When YNi4Sb2(100) surface [P4_2/mnm] (film 3.7 angstroms in thickness) is calculated with optB86b-vdW, the WF is 4.51 eV.